Simulation summary

## Co<sub>7</sub>Fe<sub>3</sub> (P-6m2, no. 187), Zn<sub>Co</sub> center (site 1 of 4), 14.3% Zn substitution
GGA-PBEsol results
unit cell dimension a: 2.467 angstrom
c-axis length: 20.29 angstrom
mean dopant–neighbour distance over the 12 closest atoms: 2.523 angstrom
relative change in volume per atom: 4.787 %

## Fe2Ir4GaAl (P4/mmm), Ag substituting for Ir, 1 in 16
GGA-PBEsol results
N(E) within ~0.4 eV of E<sub>F</sub>: 0.750 states/eV per atom
spin polarization around the Fermi energy: -62.27 %
total magnetic moment per cell: 32.55 μB
maximum local spin moment: 3.124 μB

## ordered Hf<sub>0.5</sub>Ti<sub>0.5</sub>Al<sub>2</sub> (F-43m, no. 216), Ga<sub>Al</sub> center, 1 of 32 replaced
GGA-PBEsol results
substitutional energy: -0.11 eV

## BaTiO3 (C2221), H substituting for O (site 5 of 5), 1 in 18
DD-RSH-CAM results
calculated occupied-unoccupied gap: 0.000 eV

## HgCd<sub>3</sub>Mg<sub>2</sub>Te<sub>6</sub> (P3m1, no. 156), In<sub>Hg</sub> center, 1 of 4 replaced
GGA-PBEsol results
remark: doubtful: the moment doesn't fit the electron count, so bands are partly filled on this k-mesh
total magnetic moment per cell: 0.555 μB
maximum local spin moment: 0.092 μB

## Sn<sub>2</sub>Rh<sub>2</sub>Ce (P4/nmm, no. 129), (100) face, thickness t = 4.4 Å
r2SCAN+SOC results
net spin moment: 0.09 μ_B/atom

## Ga<sub>2</sub>PdCaSi (C2, no. 5)
r²SCAN results
cell volume per atom: 18.2 Å^3/atom

## Nb4WMo5 (P4/mmm), neutral Nb-on-W antisite, 40-atom cell
r²SCAN results
N(E) within ~0.4 eV of E<sub>F</sub>: 0.599 states/eV per atom